Computed values

Ta2NbMo3C3 (P3m1) / PBEsol / single-crystal elastic constant C33: 499.3 GPa / single-crystal elastic constant C44: 133.1 GPa / polycrystalline Poisson's ratio ν (Hill average): 0.257 / isotropic aggregate VP: 6.589 km/s / polycrystalline transverse sound velocity: 3.767 km/s / ΘD (elastic): 530.8 K
TlGeP (P3m1) / PBEsol / single-crystal elastic constant C33: 121.6 GPa / single-crystal elastic constant C44: 27.56 GPa / polycrystalline Poisson's ratio ν (Hill average): 0.268 / isotropic aggregate VP: 3.835 km/s / polycrystalline transverse sound velocity: 2.160 km/s / ΘD (elastic): 242.4 K
CsCuC2 (P4/mmm) / HSE06 / single-crystal elastic constant C33: 250.9 GPa / single-crystal elastic constant C44: 1.10 GPa / polycrystalline Poisson's ratio ν (Hill average): 0.302
La2PtMgN (P4/mmm) / HSE06 / single-crystal elastic constant C33: 161.2 GPa / single-crystal elastic constant C44: 45.78 GPa / polycrystalline Poisson's ratio ν (Hill average): 0.279 / isotropic aggregate VP: 4.387 km/s / polycrystalline transverse sound velocity: 2.429 km/s / ΘD (elastic): 290.2 K